Computed values

- a-InGaZnO<sub>4</sub> cooled at a rate of 3 × 10¹² K/s, Zn atom (bonded to 4 O; 2.04 Å from the defect) at an O vacancy (charge 0; the missing O was bonded to 2 In and 1 Zn; nearest metals In at 1.8 Å, In at 1.9 Å, Zn at 2.0 Å, Ga at 3.0 Å and Zn at 3.4 Å): LAK on r2SCAN geometries (remark: such values missed their lab check; a learned potential made the glass) C_Q(⁶⁷Zn) 28.5 MHz
- amorphous phase of In-Ga-Zn-O with 1:2:1 cation stoichiometry, Zn atom (neighbours O at 1.98, 1.99, 2.16, 2.22 and 2.34 Å; nearest metal Ga at 3.22 Å; 2.44 Å from the defect) at interstitial H (charge +1; as a hydroxyl; nearest metals Ga at 2.4 Å, Ga at 2.4 Å, Zn at 2.4 Å, Ga at 2.7 Å and Zn at 2.9 Å): LAK on r2SCAN geometries (remark: such values missed their lab check; a learned potential made the glass) C_Q(⁶⁷Zn) 20.2 MHz, quadrupolar asymmetry 0.33
- amorphous In-Ga-Zn oxide (In:Ga:Zn = 3:1:2), Zn atom (bonded to 5 O; 3.27 Å from the defect) at interstitial H (charge -1; as a hydroxyl; nearest metals Zn at 2.3 Å, Zn at 2.5 Å, In at 2.8 Å, In at 2.8 Å and Zn at 2.9 Å): DFT-r2SCAN (remark: such values missed their lab check; a learned potential made the glass; it may ionize in a larger cell; metals trap two of the electrons, and in HSE06 such forms are almost never as stable as charge +1) C_Q(⁶⁷Zn) -27.6 MHz, quadrupolar asymmetry 0.42
- amorphous Ga-Zn oxide (Ga:Zn = 1:5), Zn atom (bonded to 5 O; 3.87 Å from the defect) at an O vacancy holding two H (charge 0; as two H on metals; the missing O was bonded to 4 Zn; nearest metals Zn at 1.7 Å, Zn at 1.8 Å, Zn at 2.8 Å, Zn at 2.9 Å and Zn at 3.7 Å): HSE06 on r2SCAN geometries (remark: such values missed their lab check; a learned potential made the glass; the sign means little, as η is near 1) C_Q(⁶⁷Zn) -17.3 MHz
- amorphous In-Ga-Zn oxide (In:Ga:Zn = 1:3:6), Zn atom (neighbours O at 1.90, 1.93, 2.10 and 2.19 Å; nearest metal Zn at 2.66 Å; 3.9 Å from the defect) at interstitial H (charge +1; as a hydroxyl; nearest metals Zn at 2.5 Å, In at 2.5 Å, Zn at 2.8 Å, In at 2.8 Å and Zn at 2.8 Å): DFT-r2SCAN (remark: such values missed their lab check; a learned potential made the glass) C_Q(⁶⁷Zn) -32.6 MHz, quadrupolar asymmetry 0.44
- In-Zn-O in the amorphous phase (In:Zn at. ratio 1:3), Zn atom (bonded to 4 O; 2.77 Å from the defect) at an O vacancy holding one H (charge +1; as H on metal; the missing O was bonded to 2 In and 2 Zn; nearest metals Zn at 1.8 Å, Zn at 2.3 Å, In at 2.5 Å, In at 2.6 Å and Zn at 2.8 Å): HSE06 on r2SCAN geometries (remark: such values missed their lab check; a learned potential made the glass; the sign means little, as η is near 1) C_Q(⁶⁷Zn) -23.2 MHz
- In-Zn-O in the amorphous phase (In:Zn at. ratio 1:1), Zn atom (bonded to 4 O; 2.66 Å from the defect) at interstitial H (charge -1; as H on metal; nearest metals Zn at 1.6 Å, In at 1.9 Å, Zn at 2.4 Å, Zn at 2.7 Å and In at 2.8 Å): DFT-r2SCAN (remark: such values missed their lab check; a learned potential made the glass; usually not the lowest form at this charge; the sign means little, as η is near 1) C_Q(⁶⁷Zn) -15.6 MHz, quadrupolar asymmetry 0.92
- In-Zn-O in the amorphous phase (In:Zn at. ratio 2:1), Zn atom (bonded to 4 O; to 5 O without the defect; 3.92 Å from the defect) at an O vacancy (charge +2; the missing O was bonded to 3 In; nearest metals In at 2.1 Å, In at 2.6 Å, In at 3.4 Å, In at 3.5 Å and In at 3.5 Å): HSE06 on r2SCAN geometries (remark: such values missed their lab check; a learned potential made the glass) C_Q(⁶⁷Zn) 15.2 MHz
- amorphous phase of In-Ga-Zn-O with 4:2:3 cation stoichiometry, Zn atom (bonded to 5 O at 1.95 to 2.19 Å), quenched sample no. 1, free of defects: LAK on r2SCAN geometries (remark: such values missed their lab check; a learned potential made the glass) C_Q(⁶⁷Zn) -13.0 MHz
- amorphous In-Ga-Zn oxide (In:Ga:Zn = 5:1:6), Zn atom (bonded to 4 O; 3.24 Å from the defect) at an O vacancy (charge +2; the missing O was bonded to 2 In and 2 Zn; nearest metals Zn at 2.3 Å, In at 2.4 Å, Zn at 2.5 Å, In at 2.6 Å and Zn at 3.0 Å): DFT-r2SCAN (remark: such values missed their lab check; a learned potential made the glass) C_Q(⁶⁷Zn) 23.0 MHz, quadrupolar asymmetry 0.36
- amorphous phase of In-Ga-Zn-O with 2:1:2 cation stoichiometry, Zn atom (bonded to 4 O at 1.89 to 2.13 Å), quenched sample no. 1, free of defects: DFT-r2SCAN (remark: such values missed their lab check; a learned potential made the glass) C_Q(⁶⁷Zn) 28.3 MHz, quadrupolar asymmetry 0.31
- amorphous phase of In-Ga-Zn-O with 1:1:2 cation stoichiometry, Zn atom (bonded to 4 O at 1.84 to 2.05 Å), quenched sample no. 6, free of defects: LAK on r2SCAN geometries (remark: such values missed their lab check; a learned potential made the glass) C_Q(⁶⁷Zn) 26.8 MHz